First-principles data

[DFT-LDA] Sn2SSe (P21/m) (remark: doubtful): hole effective mass (harmonic mean over directions) = 0.427 mₑ
[vdW-DF2] MoVS₃Se (P3m1), P atom occupying a Se lattice site, 1 in 4: average DOS within approximately ±0.4 eV of the Fermi level = 0.436 states/eV per atom, degree of spin polarisation around EF = -27.54 %, highest spin moment of any atom = 0.845 μB
[DFT (PBEsol)] MnFePtNi (110) (P4mm), 11.4 Å film: work function Φ = 4.7 eV
[DFT (PBEsol)] ordered Ga₀.₇₅Al₀.₂₅As₀.₂₅P₀.₅Sb₀.₂₅ (Pmm2): crystallographic density Dx = 4.521 g/cm³, nearest-neighbor distance averaged over all atoms = 2.422 angstrom, lattice constant a = 4.006 angstrom, lattice parameter b = 8.018 angstrom, cell parameter along the c axis = 5.658 angstrom, average bond length from As to its 4 closest atoms = 2.442 angstrom
[PBE+D3(BJ)] alpha-lithium nitride, neutral native Li interstitial, 32-atom cell, Li-rich (remark: doubtful: it includes the strain energy of another functional's geometry): E_f = 0.6 eV
[optB88-vdW] HfWO₅ (Pm) (remark: doubtful: the average over energy may be far from the value at the Fermi level itself, and can even change the other way): average DOS within approximately ±0.4 eV of the Fermi level = 0.017 states/eV per atom
[DFT (PBE)] ordered Ga₀.₂Al₀.₈As (100) (Imm2), 6.0 Å film: theoretical bandgap energy = 0.2 eV
[rev-vdW-DF2] TaWS₃Se (P3m1), As atom occupying a Se lattice site, 1 in 4 (remark: doubtful: it includes the strain energy of another functional's geometry): substitutional energy = 1.6 eV